compound & symmetry & theory & remark & highest optical phonon frequency at Γ [cm-1] \\
\hline
TaCu3 & P63/mmc & HSE06 & without LO-TO splitting & 226 \\
ordered Zr$_{0.5}$Ti$_{0.5}$GeSe & P4mm & PET-MAD-S 1.6 (machine-learned potential) & without LO-TO splitting & 280 \\
C$_{14}$H$_{10}$Sb$_{4}$ & P$\bar{1}$ & rVV10 & without LO-TO splitting & 3099 \\
Ba2Cu2Cd2Te5 & C2/m & GGA-PBEsol & without LO-TO splitting & 164 \\